First-principles data

According to r²SCAN on HSE06 geometries, Zn on Al's site next to a vacancy of Al in wurtzite AlN in P63mc (charge 0, spin 1, about Cs symmetry, nucleus: N with 3 Al at 1.88 to 1.90 Å, 3.55 Å from the atom with the most spin, mean of 2 alike) (remark: the ground state is unsure; may be spin-contaminated; in a test radical the isotropic part was over 25% off the all-electron value) has an isotropic ¹⁴N hyperfine coupling a of 24.4 MHz and an axial ¹⁴N hyperfine coupling b (A∥ = a + 2b) of 18.5 MHz.